Calculated properties

Within HSE12, a La_Y center in MgYSc2Zn4 intermetallic (R-3m) (25% La substitution) is found to have a near-Fermi-level density of states (DOS, window half-width ≈ 0.4 eV) of 0.461 states/eV per atom.
A Vac_Pt× center (6-fold site) in Sr3Pt7Au2 intermetallic (C2/m) (36 atoms/cell) was studied in r2SCAN+SOC, where its near-Fermi-level density of states (DOS, window half-width ≈ 0.4 eV) equals 0.471 states/eV per atom.
Ni substituting for Mn in Heusler MnFe2Al (Fm-3m) (1 in 8) was studied in HSEsol (remark: not the ground state), where its near-Fermi-level density of states (DOS, window half-width ≈ 0.4 eV) equals 0.485 states/eV per atom, its near-E_F spin polarization equals -45.16 %, its net spin magnetisation per cell equals 62.21 μB and its maximum spin magnetic moment on a single atom equals 2.907 μB.
A neutral C interstitial in Ca4Au5Si3 (Cm) (36-atom cell) was studied in r2SCAN+SOC, where its near-Fermi-level density of states (DOS, window half-width ≈ 0.4 eV) equals 0.331 states/eV per atom.